Simulation summary

At the PET-MAD-S 1.6+D3(BJ) (machine-learned potential) level, vacancy-ordered double perovskite Rb2PtI6 (+3% biaxial strain parallel to (001)) shows an energy relative to the unstrained structure of 3.198 meV atom⁻¹ and an average in-plane stress (tensile positive) of 0.351 GPa.
At the MACE-MPA-0 (machine-learned potential) level, HfZr2Ni3Al3 in Amm2 (+1.5% biaxial strain parallel to (001)) shows an energy relative to the unstrained structure of 4.512 meV atom⁻¹ and an average in-plane stress (tensile positive) of 2.950 GPa.
According to PET-OMAD-S (machine-learned potential), Si2CGe in Cm (+1.2% shear strain between [010] and [001]) has an energy relative to the unstrained structure of 0.625 meV atom⁻¹ and a shearing stress (τ) of 1.064 GPa.
At the SevenNet-0 (machine-learned potential) level, ordered GeSe0.5Te0.5 in Cm (+0.75% [010] uniaxial strain) shows an energy relative to the unstrained structure of 0.223 meV atom⁻¹ and a σ (uniaxial, tension positive) of 0.353 GPa.